[HSE06, as a correction to r²SCAN+rVV10] (01-1)-oriented K3BiO4 surface (P-1) (remark: about 0.6 eV more on a face of like energy): HSE06 ionization potential = 4.88 eV, E_vac − EC (HSE06) = 1.94 eV
[r2SCAN] γ-TiCu (P4/nmm): bulk elastic modulus = 145 GPa
[r2SCAN] La2Sc2O5 (Imma): total magnetic moment per atom = 0.00 μB per atom
[the RPA on formation and cohesion (on r²SCAN's orbitals)] YZnSn2 (P4/nmm) (remark: from white Sn): E_f (RPA) = -0.56 eV/atom
[r2SCAN] pyrochlore Bi2Os2O7, treated as non-magnetic: density ρ = 10.90 g cm⁻³, cohesive energy = 4.83 eV/atom, DOS at the Fermi level = 0.259 per eV per atom
[r²SCAN+rVV10 with independent particles and HSE06's gap, where absorption reaches 1 per μm] KGd(CO3)2 (C2/c), gap: HSE06, wavelength: 589, thickness: 500: photon energy at α = 1 × 10⁴ cm⁻¹ = 6.29 eV
[HSE06+D3] Ga4SnSb2Te (P-42m): total magnetic moment per atom = 0.00 μB per atom
[r2SCAN] ordered Hf0.25Ti0.75N (Pm-3m), interstitial Ne atom: relaxation volume of one Ne interstitial = 16.9 Å3, change in total magnetic moment of the cell on adding one Ne atom = 0.00 μB